Calculated properties

formula & space group & theory & linear coefficient of the conduction edge's spin splitting in HSE06 [eV Å] & overall share of the conduction edge's spins on one axis in HSE06 [%] & excess of the least direct gap over the band gap with spin-orbit coupling in HSE06 [eV] & overall share of the valence edge's spins on one axis in HSE06 [%] & valley splitting of the valence edge in HSE06 [meV] & share of Rashba's pattern in the conduction edge's spins in HSE06 [%] \\
\hline
NbCu₃Se₂S₂ & Cmm2, No. 35 & HSE06 with spin-orbit coupling & 0.10 & 83 & 0.55 & 81 & 0.000 & 12 \\